DFT results

Compound; Space group; System; Method; Remark; Result; measured
Ga2SeS; -; sheet, -0.5% biaxial strain in its plane; DFT-LDA; doubtful; hole mass (harmonic mean over directions) 0.272 m_e; -
6H-ZnS; -; uniaxially strained by -3% along [0001]; GGA-PBE; -; "lowest optical phonon at the zone centre (negative if imaginary) 41.62 cm⁻¹; mean electronic relative permittivity 5.932"; unstrained ZnS (phase not stated): electronic permittivity = 5.2
Cd4Hg2S3Se3; P3m1; -; PBEsol0; -; calculated smallest direct gap 1.459 eV; -
ZrNbO₄; P4/mmm, no. 123; -; SevenNet-l3i5 (machine-learned potential); -; energy of formation -2.7 eV per atom; -